First-principles data

Compound; Symmetry; Theory; Remark; Pugh ratio (K/G); Longitudinal sound velocity v_L [km/s]; Transverse sound velocity [km/s]; Mean sound velocity v_m [km/s]; Debye temperature (Θ_D) [K]; Minimum lattice contribution to the thermal conductivity [W/(m·K)]
La2Fe2Si2B; C2/m; r²SCAN; metallic, and in good metals electrons carry most of the heat; 1.57; 4.85; 2.85; 3.16; 354; 0.84